With PET-OMat-S (machine-learned potential), we obtain for L12 Fe3Ge a bulk modulus of 148 GPa. Calculations on the Mg-Co-Au compound Mg3CoAu2 (P4/mmm) with DFT-PBEsol yield a bulk modulus of 98 GPa. With MACE-MPA-0 (machine-learned potential), we obtain for NaCl-type HgS a bulk modulus of 69 GPa. When HgS (α (cinnabar), P3121) is measured, the bulk modulus is 19.4 GPa (298 K). Calculations on Sc2Co3Si (P63/mmc) with DFT-PBEsol yield a bulk modulus of 171 GPa. With DFT-PBEsol, we obtain for Mo4AuGeC2 (P-6m2) a bulk modulus of 234 GPa. With DFT-HSE06, we obtain for NiAuAgSn2 (P3m1) a bulk modulus of 93 GPa. Calculations on the sodium copper selenide NaCuSe (P63/mmc) with DFT (LDA) yield a bulk modulus of 50 GPa. Calculations on the Mo-Rh-Cu compound Mo3Rh2Cu3 (R32) with DFT-PBEsol yield a bulk modulus of 226 GPa. Calculations on the Sc-Os-Cu compound Sc2OsCu (P4/mmm) with HSEsol yield a bulk modulus of 119 GPa. Calculations on KPbF3 (Pm-3m) with SevenNet-l3i5 (machine-learned potential) yield a bulk modulus of 42 GPa. Calculations on SnPb5S2Se4 (C2/m) with PET-MAD-S 1.6 (machine-learned potential) yield a bulk modulus of 50 GPa. With PET-OMat-S (machine-learned potential), we obtain for the Nb-Fe-Ir compound Nb2FeIr3 (Cmmm) a bulk modulus of 248 GPa. With PET-OMAD-S+D3(BJ) (machine-learned potential), we obtain for the titanium iridium rhodium arsenide Ti4IrRh3As4 (P-43m) (with the lattice vectors of Hf4IrRh3As4) a bulk modulus of 124 GPa. With DFT-r2SCAN, we obtain for the Pd-Au-Ag compound PdAu5Ag4 (Cmmm) a bulk modulus of 135 GPa. With DFT-HSE06, we obtain for the palladium gallium phosphide Pd5GaP (P4/mmm) a bulk modulus of 179 GPa. With MACE-MPA-0 (machine-learned potential), we obtain for the Ag-Au compound Ag5Au3 (P2/m) a bulk modulus of 96 GPa.